r2SCAN shifted to the HSE06 gap run on Ir3Nb2MgSb3 (Cc) finished: calculated absorption onset energy minus bandgap = 0.51 eV, photon energy hν at the 10 per micron onset of direct absorption = 2.17 eV, optical absorption coefficient for vertical transitions at a wavelength of 589 nm = 6.7 per μm, theoretical maximum power conversion efficiency of a 0.5 μm thick solar cell from direct absorption = 20.6 %
r2SCAN+rVV10 shifted to the HSE06 gap run on Cu3LaTe3 (R-3) finished: calculated absorption onset energy minus bandgap = 0.69 eV, photon energy hν at the 10 per micron onset of direct absorption = 2.01 eV, optical absorption coefficient for vertical transitions at a wavelength of 589 nm = 19 per μm, theoretical maximum power conversion efficiency of a 0.5 μm thick solar cell from direct absorption = 14.5 %
r2SCAN+rVV10 shifted to the HSE06 gap run on Cs4Zr6BBr17 (P-421m) finished: calculated absorption onset energy minus bandgap = 0.06 eV, photon energy hν at the 10 per micron onset of direct absorption = 1.80 eV, optical absorption coefficient for vertical transitions at a wavelength of 589 nm = 0.00 per μm, theoretical maximum power conversion efficiency of a 0.5 μm thick solar cell from direct absorption = 13.9 %
r2SCAN+rVV10 shifted to the HSE06 gap run on PbKSb (P6_3mc) finished: calculated absorption onset energy minus bandgap = 0.18 eV, photon energy hν at the 10 per micron onset of direct absorption = 1.53 eV, optical absorption coefficient for vertical transitions at a wavelength of 589 nm = 36 per μm, theoretical maximum power conversion efficiency of a 0.5 μm thick solar cell from direct absorption = 17.9 %
r2SCAN shifted to the HSE06 gap run on NbAm2ScO6 (P2_1/c) finished: calculated absorption onset energy minus bandgap = 0.07 eV, photon energy hν at the 10 per micron onset of direct absorption = 1.17 eV, optical absorption coefficient for vertical transitions at a wavelength of 589 nm = 44 per μm, theoretical maximum power conversion efficiency of a 0.5 μm thick solar cell from direct absorption = 25.5 %
r2SCAN shifted to the HSE06 gap run on SrLaAgS3 (Pnma) finished: calculated absorption onset energy minus bandgap = 0.22 eV, photon energy hν at the 10 per micron onset of direct absorption = 3.44 eV, optical absorption coefficient for vertical transitions at a wavelength of 589 nm = 0.00 per μm, theoretical maximum power conversion efficiency of a 0.5 μm thick solar cell from direct absorption = 7.3 %
r2SCAN+rVV10 shifted to the HSE06 gap run on Tl3BS4 (C2) finished: calculated absorption onset energy minus bandgap = 0.30 eV, photon energy hν at the 10 per micron onset of direct absorption = 2.37 eV, optical absorption coefficient for vertical transitions at a wavelength of 589 nm = 0.00 per μm, theoretical maximum power conversion efficiency of a 0.5 μm thick solar cell from direct absorption = 14.1 %
r2SCAN+rVV10 shifted to the HSE06 gap run on K7O2I2Br (I4/mmm) finished: calculated absorption onset energy minus bandgap = 0.16 eV, photon energy hν at the 10 per micron onset of direct absorption = 5.16 eV, optical absorption coefficient for vertical transitions at a wavelength of 589 nm = 0.00 per μm, theoretical maximum power conversion efficiency of a 0.5 μm thick solar cell from direct absorption = 10.7 %
r2SCAN shifted to the HSE06 gap run on PaCu2Na2Se4 (C2/m) finished: calculated absorption onset energy minus bandgap = 0.05 eV, photon energy hν at the 10 per micron onset of direct absorption = 3.19 eV, optical absorption coefficient for vertical transitions at a wavelength of 589 nm = 1.3 per μm, theoretical maximum power conversion efficiency of a 0.5 μm thick solar cell from direct absorption = 18.6 %
r2SCAN shifted to the HSE06 gap run on InCuSrP2 (C2/m) finished: calculated absorption onset energy minus bandgap = 0.33 eV, photon energy hν at the 10 per micron onset of direct absorption = 2.46 eV, optical absorption coefficient for vertical transitions at a wavelength of 589 nm = 8.0 per μm, theoretical maximum power conversion efficiency of a 0.5 μm thick solar cell from direct absorption = 21.7 %
r2SCAN+U shifted to the HSE06 gap run on Rb2MoF6 (P-3m1) finished: calculated absorption onset energy minus bandgap = 3.23 eV, photon energy hν at the 10 per micron onset of direct absorption = 5.53 eV, optical absorption coefficient for vertical transitions at a wavelength of 589 nm = 0.00 per μm, theoretical maximum power conversion efficiency of a 0.5 μm thick solar cell from direct absorption = 1.4 %
r2SCAN+rVV10 shifted to the HSE06 gap run on Ag5Na3Br8 (R-3m) finished: calculated absorption onset energy minus bandgap = 1.72 eV, photon energy hν at the 10 per micron onset of direct absorption = 4.63 eV, optical absorption coefficient for vertical transitions at a wavelength of 589 nm = 0.00 per μm, theoretical maximum power conversion efficiency of a 0.5 μm thick solar cell from direct absorption = 0.3 %
r2SCAN shifted to the HSE06 gap run on Na5CmO4 (Immm) finished: calculated absorption onset energy minus bandgap = 0.22 eV, photon energy hν at the 10 per micron onset of direct absorption = 4.43 eV, optical absorption coefficient for vertical transitions at a wavelength of 589 nm = 0.00 per μm, theoretical maximum power conversion efficiency of a 0.5 μm thick solar cell from direct absorption = 6.4 %
r2SCAN+U shifted to the HSE06 gap run on Mn3Sr4O10 (I4/mmm) finished: calculated absorption onset energy minus bandgap = 0.43 eV, photon energy hν at the 10 per micron onset of direct absorption = 2.67 eV, optical absorption coefficient for vertical transitions at a wavelength of 589 nm = 0.00 per μm, theoretical maximum power conversion efficiency of a 0.5 μm thick solar cell from direct absorption = 11.6 %
r2SCAN shifted to the HSE06 gap run on Ga2CuNaSe4 (I-4) finished: calculated absorption onset energy minus bandgap = 0.13 eV, photon energy hν at the 10 per micron onset of direct absorption = 2.77 eV, optical absorption coefficient for vertical transitions at a wavelength of 589 nm = 3.1 per μm, theoretical maximum power conversion efficiency of a 0.5 μm thick solar cell from direct absorption = 23.4 %
r2SCAN shifted to the HSE06 gap run on Li6AsS5At (P1) finished: calculated absorption onset energy minus bandgap = 1.08 eV, photon energy hν at the 10 per micron onset of direct absorption = 4.03 eV, optical absorption coefficient for vertical transitions at a wavelength of 589 nm = 0.00 per μm, theoretical maximum power conversion efficiency of a 0.5 μm thick solar cell from direct absorption = 6.1 %